Calculated properties

KLi2BiCl6 (R-3); r2SCAN+rVV10; average atomic basin volume of potassium from Bader analysis: 21.5 Å^3; average atomic basin volume of lithium from Bader analysis: 3.7 Å^3; average atomic basin volume of bismuth from Bader analysis: 20.0 Å^3; average atomic basin volume of chlorine from Bader analysis: 32.8 Å^3
Mg2Cu2In (P4/mbm); r2SCAN meta-GGA; Cu quadrupolar coupling magnitude: 14.2 MHz; position of the highest-frequency peak in the copper NQR spectrum: 8.14 MHz; In-site Vzz: 15.9 ×10²¹ V/m²; EFG asymmetry (In): 0.00; In quadrupolar coupling magnitude: 296 MHz; position of the highest-frequency peak in the indium NQR spectrum: 49.3 MHz